Computed values

An H atom (neighbours Zn at 1.87 Å (which has 3 O), In at 1.87 Å (4 O); nearest O at 2.81 and 2.85 Å) at an O vacancy holding one H (charge +1; as H on metal; the missing O was bonded to 2 In and 2 Zn; nearest metals Zn at 1.9 Å, In at 2.0 Å, In at 2.4 Å, Zn at 2.5 Å and Zn at 3.8 Å) in InGaZnO$_4$ in the amorphous state was studied in LAK on r2SCAN geometries (remark: such values missed their lab check, which had only other elements; a learned potential made the glass), where its nuclear quadrupole coupling constant C_Q of ²H equals 0.060 MHz and its asymmetry η$_Q$ of the quadrupole coupling tensor equals 0.07.